crystal; symmetry; system; method; remark; result
Nb2Zn3Ga; R-3m; neutral Ga-on-Nb antisite defect (GaNb), 24-atom supercell; r²SCAN+SOC; -; mean density of states in a window of roughly ±0.4 eV centred on EF 0.418 states/eV per atom
ScCo2Ga3; Cmcm; -; vdW-DF-cx; -; mean density of states in a window of roughly ±0.4 eV centred on EF 0.586 states/eV per atom
ordered In2.5Al0.5N2As; P3m1; Sn replacing In (SnIn) (site 1 of 5), on 1 of 15 sublattice sites; LDA; -; mean density of states in a window of roughly ±0.4 eV centred on EF 0.182 states/eV per atom
γ-TiAl; P4/mmm; -; SCAN+rVV10; -; mean density of states in a window of roughly ±0.4 eV centred on EF 0.813 states/eV per atom
Hf2TiN3; P21/m; S replacing N (SN) (next to 5 Hf and 1 Ti), on 1 of 12 sublattice sites; HSEsol; -; mean density of states in a window of roughly ±0.4 eV centred on EF 0.289 states/eV per atom
BaMg6Ga4; P-6m2; neutral vacant Ga site (VGa) (8-fold site), 33-atom supercell; r²SCAN+SOC; -; mean density of states in a window of roughly ±0.4 eV centred on EF 0.311 states/eV per atom
Ca3LaTi4O12; Pm; N substituting for O (site 4 of 8), 1 in 24; HSE06; -; mean density of states in a window of roughly ±0.4 eV centred on EF 0.138 states/eV per atom
tetragonal spinel ZnV2O4; -; Se replacing Zn (Se(Zn)), on 1 of 4 sublattice sites; PBEsol; not the ground state; "mean density of states in a window of roughly ±0.4 eV centred on EF 0.523 states/eV per atom; electron spin polarization in an energy window around EF 56.43 %; cell spin magnetic moment 11.82 Bohr magnetons; largest atomic spin magnetic moment 1.480 Bohr magnetons"
TiMn2Pt; P4/mmm; -; r²SCAN; -; "mean density of states in a window of roughly ±0.4 eV centred on EF 0.912 states/eV per atom; largest atomic spin magnetic moment 3.777 Bohr magnetons"
Cu3SbS4; Pmn21; Mg substituting for Cu (site 1 of 2), 1 in 12; HSE06; -; mean density of states in a window of roughly ±0.4 eV centred on EF 0.155 states/eV per atom
L10 NbIr; -; -; BLYP; -; mean density of states in a window of roughly ±0.4 eV centred on EF 0.895 states/eV per atom
ZrAu2Al; Fm-3m; Nb replacing Zr (NbZr), on 1 of 8 sublattice sites; r²SCAN+rVV10; -; mean density of states in a window of roughly ±0.4 eV centred on EF 0.386 states/eV per atom
HfZrGe2; R-3m; neutral Zr-on-Hf antisite, 28-atom cell; HSE06; -; mean density of states in a window of roughly ±0.4 eV centred on EF 0.188 states/eV per atom
PdTeI; P42/mmc; -; r²SCAN; doubtful; mean density of states in a window of roughly ±0.4 eV centred on EF 0.355 states/eV per atom
Zr2Ta2WC5; C2/m; neutral vacant Zr site (VZr), 30-atom supercell; vdW-DF3-opt1; -; mean density of states in a window of roughly ±0.4 eV centred on EF 0.274 states/eV per atom
La4AsPTe2; Pmm2; -; PBEsol; -; "mean density of states in a window of roughly ±0.4 eV centred on EF 0.420 states/eV per atom; VRH shear modulus G 35.74 GPa; E_VRH 91.08 GPa; maximum phonon frequency at Γ (simulation cell) 249.8 1/cm; ΔH_mix relative to La2AsTe (Pmmn) and La2PTe (Pmmn) 1.845 meV/atom; νH 0.274"
InBiO2; R-3m; Pb substituting for In, 1 in 7; PBEsol; -; mean density of states in a window of roughly ±0.4 eV centred on EF 0.138 states/eV per atom
HfTi5In6; Immm; -; r²SCAN+SOC; -; mean density of states in a window of roughly ±0.4 eV centred on EF 0.732 states/eV per atom
AlB2-type NbB2; -; Rh replacing Nb (RhNb), on 1 of 8 sublattice sites; r²SCAN+SOC; -; mean density of states in a window of roughly ±0.4 eV centred on EF 0.312 states/eV per atom
GaAl3N3As; P3m1; neutral vacant N site (VN) (next to 1 Al and 3 Ga), 32-atom supercell; HISS; -; mean density of states in a window of roughly ±0.4 eV centred on EF 0.096 states/eV per atom
Y5Ni2Sn; Fmmm; -; AM05; -; mean density of states in a window of roughly ±0.4 eV centred on EF 1.090 states/eV per atom
WP2; Cmc21; Mn replacing W (MnW), on 1 of 12 sublattice sites; PBEsol; -; "mean density of states in a window of roughly ±0.4 eV centred on EF 0.206 states/eV per atom; electron spin polarization in an energy window around EF 7.66 %; cell spin magnetic moment 0.754 Bohr magnetons; largest atomic spin magnetic moment 0.786 Bohr magnetons"
FeNi6Ge; P4/mmm; neutral Ge-on-Ni antisite (next to 4 Ge and 8 Ni), 32-atom cell; PBEsol; -; "mean density of states in a window of roughly ±0.4 eV centred on EF 0.770 states/eV per atom; electron spin polarization in an energy window around EF -35.10 %; cell spin magnetic moment 19.93 Bohr magnetons; largest atomic spin magnetic moment 2.948 Bohr magnetons"
ordered HfGa0.5Al1.5; R-3m; Sc replacing Hf (ScHf), on 1 of 8 sublattice sites; HSE06; -; mean density of states in a window of roughly ±0.4 eV centred on EF 0.279 states/eV per atom